r2SCAN+rVV10 predicts that perovskite-phase BaZrO3 with 1 lanthanum and 1 lithium co-substituted for barium in every 8 formula units (lowest arrangement found, stress-free, space group Pm) (remark: not checked against measurements) has a CN_eff(Li) of 2.9, a greatest distance of any Li atom from its ideal site of 1.14 Å, an average La bond length of 2.691 Å, a minimum La bond distance d_min of 2.576 Å, a CN_eff(La) of 9.2 and a greatest distance of any La atom from its ideal site of 0.11 Å.